Calculated properties

r2SCAN+rVV10 predicts that the barium rhodium phosphide BaRh2P2 [I4/mmm, No. 139] has a mass density of 6.88 g/cm^3, an energy relative to competing phases of -93 meV/atom, an E_coh of 5.29 eV atom⁻¹ and a DOS at E_F of 0.62 per eV per atom. r²SCAN predicts that the Ta-Bi compound Ta7Bi [Pm-3, No. 200] has a mass density of 16.28 g/cm^3, an energy relative to competing phases of 63 meV/atom, an E_coh of 7.19 eV atom⁻¹ and a DOS at E_F of 0.45 per eV per atom. r²SCAN predicts that the calcium nickel nitride CaNiN2 [Amm2, No. 38] has a mass density of 4.50 g/cm^3, an energy relative to competing phases of 214 meV/atom, an E_coh of 4.44 eV atom⁻¹ and a DOS at E_F of 0.33 per eV per atom. r²SCAN gives the Ba-Zn-Ga-Sn compound BaZnGaSn2 [I4mm, No. 107] a mass density of 6.48 g/cm^3, an energy relative to competing phases of 14 meV/atom, an E_coh of 3.03 eV atom⁻¹ and a DOS at E_F of 0.23 per eV per atom. r2SCAN+D4 gives MoO2Br2 [Cc, No. 9] a mass density of 4.21 g/cm^3 and an energy relative to competing phases of -38 meV/atom. r2SCAN+rVV10 predicts that TlSbCl6 [R-3, No. 148] has a mass density of 4.20 g/cm^3, an energy relative to competing phases of 12 meV/atom and an E_coh of 2.68 eV atom⁻¹. r²SCAN gives the Li-Ga-Al compound LiGa2Al2 [Cmmm, No. 65] a mass density of 4.16 g/cm^3, an E_coh of 2.99 eV atom⁻¹ and a DOS at E_F of 0.336 per eV per atom. r2SCAN+rVV10 gives CuScS2 [P3m1] a mass density of 4.00 g/cm^3, an energy relative to competing phases of -30 meV/atom and an E_coh of 5.13 eV atom⁻¹. r²SCAN predicts that the iridium silicide Ir3Si [I4/mcm, No. 140] has a mass density of 18.31 g/cm^3, an energy relative to competing phases of 29 meV/atom, an E_coh of 6.91 eV atom⁻¹ and a DOS at E_F of 0.58 per eV per atom. As measured, it has a density of 18.52 g/cm³ (SeTl type). r2SCAN+rVV10 gives Rb2TeSe2 [Cmc2_1, No. 36] a mass density of 4.40 g/cm^3, an energy relative to competing phases of -57 meV/atom and an E_coh of 2.91 eV atom⁻¹. r2SCAN+D4 gives AlO(OH) [R3m, No. 160] a mass density of 3.20 g/cm^3 and an energy relative to competing phases of 26 meV/atom. As measured, AlO(OH) (phase not stated) has a density of 3.01 g/cm³. r2SCAN+rVV10 gives the sodium copper oxide NaCuO [I4/mmm, No. 139] a mass density of 3.88 g/cm^3, an energy relative to competing phases of -37 meV/atom and an E_coh of 3.81 eV atom⁻¹.